Q: What does r2SCAN+rVV10 on r2SCAN geometries give for cleavage fracture on a (100) plane decorated with In_Mo substitutional defects in cubic molybdenum (Mo) in Im$\bar{3}$m, cubic (2.52 In per nm² or 1 per 4 primitive cells of the plane, neutral cell, cut between atomic planes 1.58 Å apart) (remark: the same calculation in r2SCAN missed its lab check; r2SCAN probably overstates the clean faces' magnetism)?
A: The change in the relaxed work of separation per In atom (its segregation energy from the crystal to the new surface, negative if it embrittles) is -2.98 eV and the relative change in the relaxed work of separation (from the pure crystal's) is -16.0 %.